Calculated properties

crystal, symmetry, system, theory, remark, result
reaction AlH(CH₃)₂Cl* + NiCl* → AlH(CH₃)Cl* + Ni(CH₃)Cl* on the Al-terminated NiAl(100) surface, -, -, harmonic transition-state theory on RPBE//rev-vdW-DF2, -, "log10 of the site-normalized backward rate constant in s⁻¹ at unit coverages, 300 °C 3.5"
Sb at one Ti site 4.2 Å deep in the TiN(100) slab, -, -, RPBE on rescaled rev-vdW-DF2 geometries, the same calculation in rev-vdW-DF2 missed its lab check on pure metals, "E_subst for Sb replacing Ti, with μ(Sb) = E(SbH₃, gas) − (3/2)E(H₂, gas) and μ(Ti) = E(solid Ti) per atom 6.80 eV"
product complex of the gas-phase ligand exchange SiH(N(CH3)2)3 + Zn(C2H5)2 → Si(CH2CH3)(N(CH3)2)3 + ZnH(C2H5), -, 2S+1 = 1, ωB97X-D3(BJ), -, relative entropy at 298 K and 1 bar (vs. separated reactants) -213.1 J/(mol K); r_N–Zn (extra reactant–reactant bond) 2.36 Å; N–Zn Mayer BO (additional inter-reactant bond) 0.15; Hirshfeld fragment charge (first reactant) 0.06 e
non-crystalline SrTiO₃, -, "reaction Sr-O + NH3 → Sr-NH2 + H-O of one molecule with one Sr-O bond, one Sr–O bond (2.41 Å, chosen for a low saddle-point energy), Sr under attack 7-fold coordinated by O, leaving O shared by 2 Ti and 1 Sr at 106° and 159° to the bond", PBE0-D3(BJ) on r2SCAN+rVV10 geometries, a learned potential made the glass; the attacked bond doesn't fully break, calculated band gap Eg at Γ for the transition structure 5.22 eV; calculated Γ-point electronic gap of the cell in the reaction's final state 5.07 eV
HfSiO4, I41/amd, "Al on Si's site next to interstitial H, charge +1, spin 1/2, about C1 symmetry, nucleus: Hf with 8 O at 2.05 to 2.31 Å, 2.2 Å from the atom with the most spin", r2SCAN on HSE06 geometries, -, Voronoi atomic spin population ρ -0.011 electrons
near-interface N_O in an a-Al₂O₃/a-In₃GaZn₂O₈ stack, -, "d = 0.1 Å from interface 1 into a-In₃GaZn₂O₈, first shell 1 Al / 1 Ga / 1 In", TASK, one site in one model; the glass itself may hold the carrier; includes a wider rearrangement of the stack; an unsure charge correction; its depth differs with its charge; the same calculation in HSE06 missed its lab check, (+3/-1) charge transition level above the a-In₃GaZn₂O₈ VBM 1.09 eV
IrSi, Pnma, "Ti on Si's site, rich limits set by the pure elements or spontaneous vacancies, ignoring other compounds", RPBE on r2SCAN geometries, not checked against measurements, "Ti impurity formation energy in the Ir-rich limit, referenced to bulk Ti -0.90 eV; Ti impurity formation energy in the Si-rich limit, referenced to bulk Ti 0.43 eV"
β-ZrF₄(100) bearing one additional ZrF₄ unit, -, "ligand transfer F* + AlCl(CH3)2 → CH3* + AlFCl(CH3), which hands CH3 to the added Zr atom (originally bonded to 6 F), periodic surface cell, 1.54 nm² in area", r2SCAN+rVV10, a surface atom is also pulled from its site; the product has a lower form, product-state length of the new C-Zr bond 2.19 Å
the reaction chd* → cyclo[CH2CHCHCHCHCH]* + H* on Al/Ru-terminated RuAl(110), -, "chd: 1,3-cyclohexadiene", RPBE//rev-vdW-DF2, not checked against measurements, ΔEr (each adsorbed species calculated separately) -0.34 eV
non-crystalline HfAl₂O₅, -, "reaction Hf-O + H2 → Hf-H + H-O of one molecule with one Hf-O bond, average of 3 typical bonds", PBE0-D3(BJ) on r2SCAN+rVV10 geometries, "barely checked against measurements; a learned potential made the glass; probably about 0.2 eV too low, to judge by coupled cluster on molecules; the search is unsure in glasses with a metal; at some sites the attacked bond doesn't fully break", relative TS energy ΔETS (w.r.t. the gas-phase reactant and guest-free glass) 2.23 eV
reaction 8 Ti(CH3)Cl3(g) + SiCl4(g) + 4 H2(g) → TiSi(s) + 7 TiCl4(g) + 8 CH4(g), -, -, optB88-vdW//rev-vdW-DF2, "this method missed its lab check, putting depositions too far uphill", "electronic energy change of the reaction, ΔE -8.39 eV; Gibbs free energy of reaction at 200 °C and 1 bar partial pressure of each gas -7.91 eV; Gibbs free energy of reaction at 300 °C and 1 bar partial pressure of each gas -7.97 eV; Gibbs free energy of reaction at 400 °C and 1 bar partial pressure of each gas -7.99 eV"
"freestanding Hf₀.₅Zr₀.₅O₂ membrane with (110) faces and 8 cation layers, derived from the monoclinic P21/c polymorph", -, "alternating Hf/Zr planes, 1 extra O in peroxide form per face per 38 Å² cell", r2SCAN+rVV10, not checked against measurements; the k-mesh can miss a band edge, ionization energy of the surface with the higher vacuum level 6.31 eV; E_vac − E_VBM at the surface with the lower E_vac 6.22 eV; EA (higher-vacuum-level surface) 2.59 eV; electron affinity relative to the lower of the film's two vacuum levels 2.50 eV; calculated band gap (counting any surface states) 3.7 eV